Simulation summary

According to rev-vdW-DF2, the band of the bend of OH bonded to Si (mixed with the motion of the slab's own bonds; 10 modes per cell) on α-quartz SiO2(10-10) with 7.6 vicinal silanols per nm² (A_cell = 1.3 nm²) (remark: not checked against measurements) has an IR intensity per cell with the field normal to the surface of 370 km/mol.

According to r2SCAN+rVV10 with HSE06 band edges, the point defect Fe_i in hexagonal CdS (remark: a lower state may be missing; less sure for a partly filled d or f shell) has a double donor level (+2/+1) above E_v of 1.32 eV and a double donor level (+2/+1) below E_c of 0.91 eV.

At the r2SCAN meta-GGA level, a freestanding (100) thin film (t = 0.72 nm) of Cu (space group Fm-3m) (slab of 4 atomic layers, ordered H adlayer (7.8 atoms/nm²) on the top surface) shows a relaxed interlayer distance between layers 1 and 2 from the top of 1.819 angstrom, a relaxed interlayer distance between layers 2 and 3 from the top of 1.806 angstrom and a relaxed interlayer distance between layers 3 and 4 from the top of 1.745 angstrom.

According to ωB97X-D3(BJ), the product complex of the gas-phase reaction Si(CH3)2(N(CH3)2)2 + Si(NH2)4 → Si(CH3)2(NH2)(N(CH3)2) + Si(NH2)3(N(CH3)2) (singlet; second reactant: a molecular model of an amino group; surface modeled: silicon nitride) has a Si-N distance (shorter bond that the reaction breaks) of 3.71 Å, a Si-N Mayer bond order (shorter bond that the reaction breaks) of 0.00, a Si-N distance (longer bond that the reaction breaks) of 4.15 Å, a Si-N Mayer bond order (longer bond that the reaction breaks) of 0.00, a Si-N distance, shorter of the reaction's new bonds of 1.72 angstrom and a silicon–nitrogen Mayer bond order for the shorter bond formed during the reaction of 1.21.

According to r2SCAN+rVV10, a substrate-free Hf0.5Zr0.5O2 film 8 cation layers thick, cut parallel to the (112) plane of the tetragonal P42/nmc crystal (indices based on a 3.6 × 3.6 × 5.2 Å unit cell, layered Hf/Zr ordering, 1 adsorbed HF per face, 37 Å² surface cell) (remark: the same calculation in HSE06 missed its lab check; it may have no barrier to the lower form; sensitive to the arrangement of H; only metastable; the k-mesh can miss a band edge) has an ionisation potential from the bulk valence band maximum at the higher-vacuum-level face of 8.73 eV and an E_vac − E_VBM(bulk) on the side with the lower vacuum level of 8.63 eV.

According to transition-state theory with Eckart tunneling on ωB97M-V//ωB97X-D3(BJ), the gas-phase ligand exchange MoO2Br2 + Al(C2H5)3 → MoO2(C2H5)Br + Al(C2H5)2Br (remark: not checked against measurements; overstated, as the saddle lies below the reactants) has a log10 of the high-pressure-limit rate constant (cm³ molecule⁻¹ s⁻¹) at 100 °C of -12.0, a log10 of the high-pressure-limit rate constant (cm³ molecule⁻¹ s⁻¹) at 200 °C of -12.9, a log10 of the high-pressure-limit rate constant (cm³ molecule⁻¹ s⁻¹) at 300 °C of -13.5 and a log10 of the high-pressure-limit rate constant (cm³ molecule⁻¹ s⁻¹) at 400 °C of -13.9.

At the transition-state theory on r2SCAN+rVV10 level, methoxo(methyl)bis(methylcyclopentadienyl)hafnium adsorbed on a full inhibitor layer of bis(dimethylamino)dimethylsilane (bound by SiMe2(NMe2)2 → SiC6H17N2* + ½ H2; 1.9 per nm²) on clean Ru(0001) surface (cell footprint 1.57 nm², gas pressure set to 10 Pa) (remark: not checked against measurements; with estimated vibrations) shows a log10(equilibrium coverage) of the molecularly adsorbed species at 250 °C, as a fraction of sites and with reactions neglected of -7.9.

According to ωB97M-V//ωB97X-D3(BJ), the gas-phase dissociative ionization e⁻ + CrOF3 → CrF3 + O⁺ + 2 e⁻ (remark: not checked against measurements; unsure, as CCSD(T) disagrees) has a thermochemical threshold at 0 K of 17.19 eV.

At the CCSD(T)//ωB97X-D3(BJ) level, the gas-phase dissociative electron attachment e⁻ + Si(O)H → SiH + O⁻ (remark: not checked against measurements) shows a thermochemical threshold at 0 K of 4.57 eV.

At the transition-state theory on r2SCAN+rVV10 level, the reaction [C6H5S]* + Mo(CO)6 → [C6H5S]Mo(CO)5* + CO at a full inhibitor layer of benzenethiol (bound by PhSH + OH* → C6H5S* + H2O; 2.7 per nm²) on amorphous Al2O3 with 7.2 OH/nm² (cell footprint 1.11 nm², gas pressure set to 10 Pa) (remark: not checked against measurements; from a constrained structure, not a true saddle; one patch of a glass that a learned potential made; the slab has a lower form; with estimated vibrations) shows an Arrhenius activation energy E_a with the adsorbed state as initial state, T = 250 °C of 1.37 eV, a log10(ν / s⁻¹) of the reaction out of the adsorbed state at 250 °C of 12.3, a log10 k_fwd (k_fwd in s⁻¹, adsorbed reactant) at 250 °C of -0.9, a log10 k_r (reverse reaction, k_r in s⁻¹) at 250 °C of 5.7 and a base-10 logarithm of the reactive sticking coefficient, 250 °C of -10.0.

According to RPBE, the bcc W(110) / 7 atomic planes of Ta-terminated rock-salt TaN(111) / bcc W(110) junction (listed from the bottom up, matched at 6:5:6 surface cells, strained by up to 1.3%, each crystal's close-packed rows turned from the last one's by 19° then 19°) (remark: the same calculation in r2SCAN missed its lab check; an idealized interface) has an interfacial adhesion energy of the top W on TaN of 4.85 J/m².

According to r2SCAN+rVV10 on rescaled r2SCAN geometries, the point defect O_i in Al3Ni2 (space group P-3m1) (most stable site, O next to 4 Al, host Ni displaced off the lattice sites, O taken from O2 gas) (remark: not checked against measurements) has a solution energy E_sol excluding zero-point energy of -2.70 eV and a solution energy E_sol with r²SCAN ZPE of -2.68 eV.

According to HSE06 hybrid DFT, La-doped wurtzite AlN (16.7% of cations replaced), dopants in full columns along [0001] (Al40La8N48 cell at its equilibrium lattice parameters) (remark: the same calculation in r2SCAN+rVV10 missed its lab check) has a k_t² of 2.2 %.

At the r2SCAN+rVV10 level, AlN(10-10) + 4.3 Cl/nm² (adsorbed on the bare surface) (A = 0.93 nm² per surface cell) (remark: a rebuilt layer, which a real surface needn't reach) shows a mean QTAIM (Bader) atomic charge in the starting surface, surface Al subsequently bonded to 1 added Cl of 2.46 e, a mean net atomic charge (Bader) after modification, surface Al with 1 added Cl neighbors of 2.49 e, a mean Al–N back-bond length before modification, for back bonds that stay intact, surface Al bonded to 1 of the added Cl of 1.843 angstrom and a post-modification average Al–N back-bond distance (unbroken bonds) at surface Al sites with 1 added Cl of 1.881 angstrom.

According to rev-vdW-DF2//PBE0-D3(BJ), the gas-phase reaction CH2CNH → CH2CN + H has a reaction enthalpy at 298 K of 308.2 kJ/mol.

According to scalar-relativistic MP2, an isolated system of one neutral titanium atom and one neutral chromium atom (lowest-energy state found, zero impact parameter, as a function of c.m. collision energy) (remark: not checked against measurements; far from CCSD(T), as second order isn't enough) has a minimum interatomic separation R_min in a collision at 1 eV of 1.289 angstrom, a minimum interatomic separation R_min in a collision at 3 eV of 1.264 angstrom, a minimum interatomic separation R_min in a collision at 10 eV of 1.196 angstrom and a minimum interatomic separation R_min in a collision at 30 eV of 1.073 angstrom.

According to rev-vdW-DF2, an ordered monolayer of the thiol C12H10S (R-SH → RS* + H*, R = biphenyl-4-yl, H* on a surface anion) on pristine m-HfO2(-111) (grafting density 2.29 molecules/nm², 1 per simulation cell) has a ⟨N_bonds⟩ (molecule–surface) of 2 per molecule and an average adsorbate–substrate bond length d(S–Hf) of 2.75 angstrom.

At the HSE06 hybrid DFT level, the Al_Si-In_Si associate in Si (energetically preferred configuration in each charge state) shows an acceptor level (0/−1) above E_v of 0.64 eV, a shift per unit pressure of the (0/-1) defect level measured from the valence band edge, E_T − E_V of -5 meV/GPa and a pressure coefficient of the (0/-1) transition level relative to the conduction band, as depth below the CBM of -13 meV/GPa.

According to rev-vdW-DF2, Ni_5/graphene (most stable structure located, not reacted with the substrate) (remark: the same calculation in r2SCAN+rVV10 missed its lab check) has a cluster binding energy per atom vs. separated adatoms on the surface (positive = bound) of 1.20 eV, an E_(N−1) + E_1 − E_N (adsorbed clusters and isolated adatom) of 1.45 eV, an energy per atom relative to the bulk metal of 2.12 eV and a reaction energy for dissociation into adsorbed fragments of 3 and 2 atoms of 2.45 eV.

At the PBEsol ΔSCF on r2SCAN geometries level, the Cl_O-N_O associate in baddeleyite (ZrO2) (charge 0, on the O site with 3 Zr at 2.05 to 2.16 Å and the O site with 4 Zr at 2.15 to 2.27 Å, atom: Zr with 5 O at 2.05 to 2.21 Å, 1 N at 2.12 Å and 1 Cl at 2.44 Å, 2.1 Å from the defect) (remark: such values missed their lab check, which had only other elements) shows a Zr 3d XPS chemical shift relative to the defect-free host of -0.43 eV.

At the r2SCAN+rVV10 level, a shorted capacitor of wurtzite AlN (0001) between N-ended VN(111) electrodes (8 cation planes thick, rock-salt VN strained to fit the film, abrupt single-domain model, planes counted from the interface that the polarization points away from) (remark: not checked against measurements; the electrode is strained by up to 5.6%; an electrode reconstructed) shows an out-of-plane polar shift between the cation and anion sublattices at cation layer 7 of 0.60 angstrom and an out-of-plane polar shift between the cation and anion sublattices at cation layer 8 of 0.63 angstrom.

According to HISS, a substitutional fluorine impurity (F_O) in amorphous In-Ga-Zn-O of composition In:Ga:Zn = 1:2:1 (O site originally coordinated by three Ga atoms at 1.88, 1.93 and 1.98 Å) (remark: a learned potential made the glass; not checked against measurements; one site in one model) has a ΔE for filling V_O with ½F2 (q = 0 → +1, E_F = E_CBM, negative if favorable) of -4.83 eV and a ΔE for filling V_O with ½F2 (q = +2 → +1, E_F = E_CBM, negative if favorable) of -4.89 eV.

According to RPBE, Br2 adsorbed on bare NiAl(110) (coverage 1.08 per nm², reacted: split into 2 × Br (on Al and Ni), 1 Br-Br bond opened) (remark: the same calculation in r2SCAN+rVV10 missed its lab check) has a reactive adsorption energy from the gas (negative if exothermic) of -2.75 eV.

At the TASK on r2SCAN+rVV10 geometries level, an IrAl(001)/PbTiO3(001)/IrAl(001) capacitor (P4mm film, Ir-terminated electrodes) under short-circuit boundary conditions (16 cation planes thick, ending in TiO2 below and PbO above, CsCl-type IrAl strained to fit the film, abrupt single-domain model, polarized toward the top interface) (remark: the same calculation in HSE06 missed its lab check; the electrode is strained by up to 8.3%) shows an electron Schottky barrier height with polarization pointing away from the interface of 0.96 eV, a conduction-band offset from the electrode Fermi level (P toward the interface) of 0.88 eV, a p-type SBH (polarization away from the interface) of 1.59 eV and a Schottky barrier for holes Φ_Bp (P toward the contact) of 1.68 eV.